Calculated properties

formula	space group	method	elastic shear modulus [GPa]	elastic modulus [GPa]	Poisson coefficient	theoretical density [g/cm3]	bulk modulus (K) [GPa]	elastic anisotropy index Aᵁ	measured
Ni2FeTe3	P21/m	r2SCAN+rVV10	19.3	49.6	0.28	7.26	35.2	1.0	-
lanthanum disilicate (La2Si2O7)	P21/c, No. 14	r²SCAN	41.9	112	0.34	4.64	111	2.3	La2Si2O7 (monoclinic, P21/c): density 4.85 g/cm³
Pb2PtO6	Pnnm, No. 58	r²SCAN	47.2	123	0.30	9.39	88.4	2.0	-
GaAl14Si	Amm2, No. 38	r²SCAN	31.1	83.6	0.34	3.11	89.0	0.17	-